Relaxed structures from a DFT study of Ti on Mg's site next to a vacancy of O in MgO (Fm-3m)

They can include metastable forms, forms that only their symmetry keeps from distorting, and reference structures, such as a clean host or a free molecule. Many lattices were held, and may come from another functional. Learned potentials proposed many of the starting structures, and made any amorphous part.

A supercell with the defect (79 Mg, 79 O and 1 Ti atoms, charge -1, net moment 3 μB), relaxed in HSE06:
159
Lattice="4.2038 8.4076 -8.4076 8.4076 8.4076 4.2038 8.4076 -8.4076 4.2038" pbc="T T T"
O 8.407 4.211 -6.287
Mg 4.205 6.3 -6.309
O 6.306 6.302 -6.309
Mg 6.312 8.404 -6.308
O 8.404 2.108 -4.185
Mg 10.514 2.1 -4.197
O 12.625 2.104 -4.19
Mg 4.203 4.207 -4.202
O 6.302 4.208 -4.196
Mg 8.405 4.202 -4.2
O 10.509 4.205 -4.196
O 4.205 6.294 -4.221
Mg 6.304 6.308 -4.203
O 8.409 6.306 -4.203
Mg 10.506 6.3 -4.205
O 12.595 6.294 -4.205
O 6.32 8.405 -4.222
Mg 8.408 8.406 -4.205
O 10.506 8.407 -4.209
Mg 12.589 8.404 -4.207
O 8.422 10.511 -4.218
Mg 10.509 10.513 -4.209
O 12.595 10.515 -4.207
O 10.509 12.614 -4.205
O 12.611 14.713 -4.202
O 8.402 -0.001 -2.098
Mg 10.509 -0.002 -2.102
O 12.617 -0.001 -2.105
O 2.104 2.103 -2.095
Mg 4.2 2.105 -2.099
O 6.298 2.103 -2.099
Mg 8.402 2.105 -2.102
O 10.51 2.103 -2.102
Mg 12.616 2.105 -2.103
O 14.721 2.104 -2.104
O 4.202 4.206 -2.102
Mg 6.301 4.212 -2.099
O 8.406 4.206 -2.101
Mg 10.509 4.206 -2.102
O 12.613 4.206 -2.103
Mg 14.717 4.213 -2.105
O 6.31 6.306 -2.105
Mg 8.406 6.31 -2.098
O 10.51 6.305 -2.102
Mg 12.613 6.31 -2.106
O 14.709 6.306 -2.098
O 8.425 8.406 -2.113
Mg 10.509 8.405 -2.102
O 12.595 8.406 -2.091
Mg 14.721 8.417 -2.113
Mg 8.415 10.508 -2.108
O 10.51 10.511 -2.102
Mg 12.603 10.508 -2.097
O 14.668 10.517 -2.057
Mg 16.811 10.494 -2.092
Mg 10.51 12.614 -2.102
O 12.603 12.612 -2.103
Mg 14.712 12.601 -2.101
O 16.814 8.377 -1.985
O 10.51 -4.202 0.002
Mg 6.304 -2.11 0
O 8.408 -2.102 -0.001
Mg 10.513 -2.097 0.002
Mg 0.001 -0.001 0.001
O 2.108 -0.002 0.004
Mg 4.203 -0.005 0
O 6.3 -0.003 -0.004
Mg 8.406 -0.001 -0.002
O 10.499 0 -0.018
Mg 12.614 -0.005 -0.023
Mg 2.105 2.105 0.004
O 4.204 2.103 0
Mg 6.302 2.105 -0.004
O 8.393 2.104 -0.014
Mg 10.504 2.1 -0.009
O 12.615 2.108 -0.016
Mg 14.722 2.1 -0.008
Mg 4.203 4.216 0
O 6.305 4.206 -0.002
Mg 8.405 4.208 -0.001
O 10.51 4.204 -0.009
Mg 12.614 4.202 -0.005
O 14.716 4.208 -0.007
Mg 16.816 4.208 -0.002
Mg 6.294 6.328 0
O 8.425 6.294 0
Mg 10.513 6.3 0.001
O 12.61 6.306 -0.001
Mg 14.715 6.308 -0.001
O 16.815 6.294 0.017
Mg 18.913 6.31 -0.002
Mg 8.43 8.403 0.002
O 10.513 8.406 0.005
Mg 12.61 8.407 0.001
O 14.698 8.405 0.018
Mg 16.812 8.403 0.022
O 18.928 8.406 0.017
Mg 10.51 10.513 0.005
O 12.597 10.511 0.014
Mg 14.705 10.508 0.008
O 12.612 -0.031 1.985
Mg 6.306 -4.215 2.103
O 8.416 -4.2 2.105
Mg 10.512 -4.196 2.106
Mg 4.204 -2.11 2.099
O 6.303 -2.105 2.101
Mg 8.408 -2.1 2.103
O 10.506 -2.101 2.097
Mg 12.613 -2.08 2.112
O 4.208 -0.002 2.096
Mg 6.304 -0.003 2.096
O 8.39 -0.002 2.087
Mg 10.52 0.009 2.112
Mg 14.704 0.009 2.114
Mg 4.208 2.106 2.099
O 6.303 2.103 2.094
Mg 8.4 2.101 2.092
O 10.464 2.111 2.055
Mg 12.612 2.085 2.089
O 14.761 2.111 2.056
O 4.205 4.206 2.102
Mg 6.303 4.213 2.098
O 8.4 4.207 2.099
Mg 10.509 4.191 2.1
O 12.611 4.213 2.084
Mg 14.715 4.192 2.101
O 16.824 4.205 2.102
O 6.309 6.305 2.106
Mg 8.406 6.308 2.1
O 10.512 6.303 2.103
Mg 12.611 6.298 2.102
O 14.712 6.302 2.104
Mg 16.814 6.3 2.105
O 18.917 6.305 2.102
O 8.425 8.405 2.117
Mg 10.512 8.405 2.108
O 12.607 8.405 2.108
Mg 14.707 8.404 2.104
Mg 8.409 -4.2 4.204
O 10.51 -4.202 4.205
Mg 10.521 -2.08 4.201
O 12.611 -2.117 4.202
O 10.392 -0.03 4.202
O 14.832 -0.03 4.204
Ti 12.611 0.242 4.203
Mg 10.498 2.085 4.202
Mg 14.725 2.086 4.205
O 16.833 2.108 4.207
Mg 8.403 4.203 4.201
O 10.493 4.211 4.203
Mg 12.609 4.166 4.202
O 14.731 4.212 4.205
Mg 16.82 4.202 4.206
Mg 10.511 6.298 4.202
O 12.611 6.296 4.204
Mg 12.611 -2.08 6.296
Mg 14.702 0.011 6.296
Mg 16.823 2.1 6.315
O 14.759 2.11 6.352
